When Pt2Si in P31m is calculated with DFT (PBEsol), the lattice parameter a is 6.483 Å and the c-axis length is 3.554 Å.
When NbTaAl2N4O2 in P1 is calculated with DFT (PBE), the lattice parameter a is 5.451 Å, the b lattice parameter is 5.833 Å and the c-axis length is 5.841 Å.
We ran DFT (PBEsol) on Si substituting for P in B2NP in R3m (1 in 7) and found that its lattice parameter a is 2.874 Å, its c-axis length is 14.60 Å, its ⟨dNN⟩ (dopant site, 4-fold coordination) is 1.925 Å and its change in average atomic volume is -0.052 %.
When Ta substituting for Nb in NbC in I4/mmm (under +0.75% of biaxial strain in the (001) plane, 1 in 16) is calculated with DFT (PBE), the lattice parameter a is 3.189 Å, the c-axis length is 4.467 Å, the ⟨dNN⟩ (dopant site, 6-fold coordination) is 2.237 Å and the change in average atomic volume is 0.011 %.